| formula | space group | case | method | density of states within about 0.4 eV of the Fermi level [states/eV per atom] |
|---|---|---|---|---|
| TaNb2N3 | P-6m2 | neutral N vacancy (next to 6 Nb), 24-atom cell | DFT-PBE | 0.291 |